- nitratine (NNaO3), (10-14) slab, top layer O, then NaNO, from the bulk band edges: HSE06 hybrid DFT electron affinity 2.83 eV
- LaN4PZn2 (I-42m), (101) slab, top layer a half layer of La, then N, from the bulk band edges: r2SCAN meta-GGA electron affinity 0.68 eV
- O6ScY3 (Cmc21), (100) slab, top layer Y, then 2 O, from the bulk band edges: HSE06 hybrid DFT electron affinity -0.80 eV
- Bi3FeO6 (Cmc21), (110) slab, top layer O, then Bi, O and Fe, from the bulk band edges: r2SCAN+U electron affinity 3.20 eV
- Nb2RuPtSn2 (I-42d), (101) surface, ending in half a plane of Pt over NbSn and Ru, from the bulk band edges: r2SCAN meta-GGA electron affinity 3.94 eV
- NaO3RbTi (C2/c), (101) slab, top layer O, then RbNaTiO, from the bulk band edges: r2SCAN meta-GGA electron affinity 1.38 eV
- Ag(AsF6)2 (P-1), (100) surface, ending in F over 2 F, from the bulk band edges: r2SCAN+rVV10 electron affinity 8.99 eV
- ordered ZnGe0.5Si0.5N2 (I-4), (110) slab, top layer N, then ZnSi, from the bulk band edges: r2SCAN meta-GGA electron affinity 3.50 eV
- AgGaO4Pt (Imma), (110) slab, top layer a half layer of Ag, then 2 O, from the bulk band edges: r2SCAN meta-GGA electron affinity 4.36 eV
- alpha-GeMg2O4, (010) slab, top layer a half layer of Mg, then O, from the bulk band edges: r2SCAN meta-GGA electron affinity 2.91 eV
- X2-Lu2O5Si (C2/c), (20-1) slab, top layer O, then O, from the bulk band edges: r2SCAN meta-GGA electron affinity 1.73 eV
- wollastonite (CaSiO3) (P-1), (10-1) surface, ending in O (out of Ca2O) over 2 Ca (out of Ca2O) and O, from the bulk band edges: HSE06 hybrid DFT electron affinity 0.12 eV
- Ca2O6SbY (R-3), (01-12) slab, top layer O, then O and YSb, from the bulk band edges: r2SCAN meta-GGA electron affinity 1.22 eV
- C7H12Li2O11S (P-1), (1-10) slab, top layer O, then H, from the bulk band edges: r2SCAN+rVV10 electron affinity 3.07 eV
- Ag2CdGeSe2Te2 (C2), (20-1) slab, top layer Te, then Ge, from the bulk band edges: r2SCAN+rVV10 electron affinity 5.03 eV
- Sr4Te3Se (P2/c), (010) surface, ending in Sr2Te2 over Sr2TeSe, from the bulk band edges: r2SCAN+rVV10 electron affinity 2.74 eV
- PKU-5 (Al4B6O15), (11-20) surface, ending in O over Al, from the bulk band edges: HSE06 hybrid DFT electron affinity 1.33 eV
- AlFeO5P (P21/c), (100) slab, top layer Fe, then O, from the bulk band edges: r2SCAN+U electron affinity 2.90 eV
- ordered Ba0.75Sr0.25MoO4 (P1), (001) slab, top layer Ba, then O, from the bulk band edges: HSE06 hybrid DFT electron affinity 1.07 eV
- BiS6Sb3 (P21/m), (10-1) slab, top layer S, then Sb and S, from the bulk band edges: HSE06 hybrid DFT electron affinity 4.47 eV
- Ba8O22V7 (C2/m), (001) slab, top layer Ba, then O, from the bulk band edges: HSE06 hybrid DFT (remark: The ionisation energy lies outside the usual range, so it may be wrong) electron affinity 0.68 eV
- GeSe2 (Ibam), (100) surface, ending in Se over Ge, from the bulk band edges: HSE06 hybrid DFT electron affinity 4.54 eV
- beta-MoSi2 (P6222), (10-10) surface, ending in half a plane of Si over Mo, from the bulk band edges: r2SCAN meta-GGA electron affinity 4.06 eV
- CaO2 (Pna21), (210) surface, ending in O over Ca, from the bulk band edges: HSE06 hybrid DFT electron affinity -0.21 eV
- AlB2BiO6 (C2), (001) slab, top layer a half layer of Bi, then O, from the bulk band edges: r2SCAN meta-GGA electron affinity 1.06 eV
- stannite BeCu2S4Sn, (103) slab, top layer a half layer of Cu, then S, from the bulk band edges: r2SCAN meta-GGA electron affinity 5.05 eV
- Sr2ScNbO6 (P21/c), (10-1) surface, ending in O over O and O, from the bulk band edges: r2SCAN meta-GGA electron affinity 2.93 eV
- NdP5 (P21/m), (010) slab, top layer P, then P, P and P, from the bulk band edges: r2SCAN meta-GGA (remark: 4f levels left out) electron affinity 4.98 eV
- CrO3 (Ama2), (010) slab, top layer O, then O, from the bulk band edges: HSE06 hybrid DFT electron affinity 6.13 eV
- B3O9RbZn4 (P2/c), (001) slab, top layer a half layer of RbBO, then O, from the bulk band edges: HSE06 hybrid DFT electron affinity 1.62 eV
- BiHf2InPd2 (I-42d), (101) slab, top layer a half layer of Pd, then HfBi, Pd and HfIn, from the bulk band edges: HSE06 hybrid DFT electron affinity 3.63 eV
- AlGaSrTe4 (P4/nbm), (110) slab, top layer a half layer of Sr, then Te, from the bulk band edges: r2SCAN+rVV10 electron affinity 2.98 eV